Simulation summary

[r²SCAN] VCr3Mg2S8 (R-3m): calculated density = 3.20 g/cm^3, decomposition energy ΔEd (compound minus competing phases) = 19 meV per atom, cohesive energy = 4.27 eV/atom
[r2SCAN+rVV10] ZrF4 (I41/amd): calculated density = 4.67 g/cm^3, cohesive energy = 5.94 eV/atom; vs measured: ZrF4 (C2/c): density = 4.6 g/cm³ (289 K), cohesive energy = 5.85 eV per atom (heats of formation)
[r²SCAN] SnTaRh2 (I4/mmm): calculated density = 13.06 g/cm^3, decomposition energy ΔEd (compound minus competing phases) = 80 meV per atom, cohesive energy = 6.00 eV/atom, N(EF) = 0.66 per eV per atom
[r2SCAN+U] CaFeO3 (calcium ferrate(IV)) (R-3c): calculated density = 4.46 g/cm^3, decomposition energy ΔEd (compound minus competing phases) = 9 meV per atom, N(EF) = 0.11 per eV per atom
[r2SCAN+rVV10] WScP2 (P3): calculated density = 7.19 g/cm^3, decomposition energy ΔEd (compound minus competing phases) = 92 meV per atom, cohesive energy = 5.91 eV/atom, N(EF) = 0.31 per eV per atom
[PBEsol] PtRh11CrMo3 (Amm2): calculated density = 12.61 g/cm^3, decomposition energy ΔEd (compound minus competing phases) = 14 meV per atom, N(EF) = 0.89 per eV per atom
[r²SCAN] Fe2Mo3 (P4/mbm), NM calculation: calculated density = 9.83 g/cm^3, cohesive energy = 4.79 eV/atom, N(EF) = 0.748 per eV per atom
[r²SCAN] Sn2HgFe (P1): calculated density = 7.49 g/cm^3, decomposition energy ΔEd (compound minus competing phases) = 46 meV per atom, cohesive energy = 2.87 eV/atom
[r2SCAN+rVV10] Ca4ZrSi4O14·5H2O (P1): calculated density = 2.96 g/cm^3, decomposition energy ΔEd (compound minus competing phases) = 39 meV per atom, cohesive energy = 5.37 eV/atom
[r2SCAN+rVV10] InHg2AgTe4 (Pmn21): calculated density = 6.90 g/cm^3, decomposition energy ΔEd (compound minus competing phases) = 8 meV per atom, cohesive energy = 2.40 eV/atom
[r2SCAN+U] brannerite-type manganese metavanadate (C2/m): calculated density = 4.13 g/cm^3, decomposition energy ΔEd (compound minus competing phases) = -16 meV per atom
[r²SCAN] BaMgMnN2 (P4/nmm): calculated density = 4.86 g/cm^3, decomposition energy ΔEd (compound minus competing phases) = 136 meV per atom, cohesive energy = 3.97 eV/atom
[r²SCAN] Ti3LiNa2H3F18 (P1): calculated density = 2.50 g/cm^3, cohesive energy = 4.59 eV/atom
[r²SCAN] Ni3EuN3 (Pmm2): calculated density = 5.65 g/cm^3, decomposition energy ΔEd (compound minus competing phases) = 69 meV per atom, cohesive energy = 4.64 eV/atom, N(EF) = 0.69 per eV per atom
[r²SCAN] Y2NiAs2 (P63/mmc): calculated density = 6.22 g/cm^3, decomposition energy ΔEd (compound minus competing phases) = 36 meV per atom, cohesive energy = 5.14 eV/atom, N(EF) = 0.24 per eV per atom
[r2SCAN+rVV10] Au2Ni2Se5 (P21/m): calculated density = 8.23 g/cm^3, decomposition energy ΔEd (compound minus competing phases) = 36 meV per atom, cohesive energy = 3.65 eV/atom, N(EF) = 0.27 per eV per atom
[r²SCAN] Ti4O3N2 (Pmmn): calculated density = 4.90 g/cm^3, decomposition energy ΔEd (compound minus competing phases) = 19 meV per atom, cohesive energy = 6.70 eV/atom, N(EF) = 0.40 per eV per atom
[r2SCAN+U] TiCrO4 (Pna21): calculated density = 4.60 g/cm^3, decomposition energy ΔEd (compound minus competing phases) = 58 meV per atom
[r2SCAN+rVV10] Si2S5 (P2/c): calculated density = 2.09 g/cm^3, decomposition energy ΔEd (compound minus competing phases) = 83 meV per atom, cohesive energy = 4.14 eV/atom
[r2SCAN+rVV10] HgLiAs (Pnma): calculated density = 7.60 g/cm^3, decomposition energy ΔEd (compound minus competing phases) = 100 meV per atom, cohesive energy = 2.09 eV/atom, N(EF) = 0.07 per eV per atom
[r²SCAN] A15 IrNb3: calculated density = 11.46 g/cm^3, decomposition energy ΔEd (compound minus competing phases) = -115 meV per atom, cohesive energy = 7.09 eV/atom, N(EF) = 0.54 per eV per atom; vs measured: density = 11.52 g/cm³
[r²SCAN] Sn2MgBaSe6 (P21/c): calculated density = 4.59 g/cm^3, decomposition energy ΔEd (compound minus competing phases) = 12 meV per atom, cohesive energy = 3.58 eV/atom
[r²SCAN] AuCa4Sb3 (P21/m): calculated density = 5.05 g/cm^3, decomposition energy ΔEd (compound minus competing phases) = -5 meV per atom, cohesive energy = 3.55 eV/atom
[r2SCAN+rVV10] Mn6As2Te3 (Cmme): calculated density = 5.34 g/cm^3, decomposition energy ΔEd (compound minus competing phases) = 10 meV per atom, cohesive energy = 3.61 eV/atom
[r²SCAN] ThCr2Si2-type Ru2BaAs2: calculated density = 7.56 g/cm^3, decomposition energy ΔEd (compound minus competing phases) = -157 meV per atom, cohesive energy = 4.89 eV/atom, N(EF) = 0.34 per eV per atom
[r2SCAN+U] GeRuO4 (P21/c): calculated density = 6.59 g/cm^3, decomposition energy ΔEd (compound minus competing phases) = -12 meV per atom
[r²SCAN] ErMnSi (P4/nmm): calculated density = 7.42 g/cm^3, N(EF) = 0.538 per eV per atom
[r²SCAN] Mn3Cr2H5 (P-3m1): calculated density = 6.07 g/cm^3, decomposition energy ΔEd (compound minus competing phases) = 47 meV per atom, cohesive energy = 2.82 eV/atom, N(EF) = 0.47 per eV per atom
[r²SCAN] α-nickel monosulfide (P63/mmc): calculated density = 5.37 g/cm^3, decomposition energy ΔEd (compound minus competing phases) = -24 meV per atom, cohesive energy = 4.29 eV/atom; vs measured: density = 5.5 g/cm³ (NiAs type); NiS (phase not stated): cohesive energy = 797 kJ/mol (heats of formation)
[r2SCAN+rVV10] In2Se3 (diindium triselenide) (Imm2), NM calculation: calculated density = 5.33 g/cm^3, cohesive energy = 3.34 eV/atom; vs measured: In2Se3 (phase not stated): density = 5.7 g/cm³, cohesive energy = 3.05 eV per atom (heats of formation)
[r²SCAN] Zn3Ag2O4 (Pna21): calculated density = 6.78 g/cm^3, decomposition energy ΔEd (compound minus competing phases) = 39 meV per atom, cohesive energy = 3.49 eV/atom
[r²SCAN] Y2Ba2S5 (P21/m): calculated density = 4.13 g/cm^3, decomposition energy ΔEd (compound minus competing phases) = 44 meV per atom, cohesive energy = 5.44 eV/atom